Simulation summary

calcium iridium boride (Ca3Ir2B) (C2/c), (100) surface, 13.4-Å-thick slab by hybrid DFT (HSE06) → average DOS within approximately ±0.2 eV of the Fermi level 0.371 states/eV per atom
intermetallic HfTa5W6 (C2/m), neutral nitrogen interstitial, 24-atom supercell, referenced to the pure elements by hybrid DFT (HSE06) (remark: doubtful: it includes the strain energy of another functional's geometry) → E_f -2.43 eV
Zr3FeAl3Si2 (P-62m), (10-10) surface, 22.8 Å film by hybrid DFT (HSE06) → average DOS within approximately ±0.2 eV of the Fermi level 0.348 states/eV per atom
CuSn4 (P4/nbm), (100) surface, 12.6 Å film by HSEsol+SOC → calculated band gap 0.00 eV
KCu2NbSe4 (Pm), Ni substituting for Cu (site 2 of 2), 1 in 8 by hybrid DFT (HSE06) → calculated maximum gap around the Fermi energy 2.365 eV, calculated energy gap between occupied and unoccupied states 2.365 eV, total spin moment per cell 1 μ_B, maximum local spin moment 0.967 μ_B
intermetallic Sr2Cu3InSn4 (P-4m2) by hybrid DFT (HSE06) → average DOS within approximately ±0.4 eV of the Fermi level 0.275 states/eV per atom
alpha-GeTe, substitutional chromium impurity at the germanium site, doped with 6.25% chromium by DFT (r2SCAN) → length of lattice vector a 4.180 Å, c lattice constant 10.89 Å, mean distance between the dopant and its 6 nearest neighbours 2.945 Å, relative change in volume per atom -1.827 %
NbO-type MoN, neutral boron interstitial, in the molybdenum-rich limit, using a cell of 24 atoms by MACE-MPA-0 (machine-learned potential) → E_f -1.95 eV
BaMg2FeH8 (P-3m1), (10-10) surface, 11.7 Å film by HISS → E_vac − E_VBM 5.84 eV
Zr4N4TeSe (C2/m) by PET-OMAD-S (machine-learned potential) → bulk modulus B_0 146 GPa
intermetallic Nb8In(110) (I4/mmm), 13.9-Å-thick slab by r2SCAN+rVV10 → surface formation energy 2.85 J m⁻²
Zr2CoSi2 (C2/m) by DFT (r2SCAN) → length of lattice vector a 9.917 Å, b lattice parameter 3.870 Å, c lattice constant 9.440 Å, density 6.217 g/cc, mean distance to the closest neighbouring atom 2.464 Å, lattice parameter β (conventional cell) 118.7 deg